The etch step (*O)SiF3 + Cl(g) → *O• + SiClF3(g) (Cl• breaking the last Si-O back bond, from the Si side; once the site has reacted with 1 HF) on a-SiO2 with 4.1 F/nm² (initial bond lengths at one Si site: Si–F 1.56, 1.56, 1.57 Å, Si–O 1.60 Å, cell area 1.45 nm²) was studied in transition-state theory on ωB97M-V//r²SCAN+rVV10 (remark: r2SCAN+rVV10 missed its lab check on barriers; one patch of a glass that a learned potential made; one site of one small amorphous model; semilocal DFT tends to lower or remove radicals' barriers; the products lie above the transition state; the surface is metastable, as it has a lower form), where its log10 k (k in s⁻¹) at 25 °C, starting from the adsorbed state equals -10.1 and its log10 k (k in s⁻¹) at 250 °C, starting from the adsorbed state equals -0.7.